monoclinic LiH3O2 (space group C2/m, no. 12)
functional: RPA@r²SCAN
formation energy: -1.35 eV/atom
experiment: formation enthalpy -788.01 kJ/mol (298.15 K)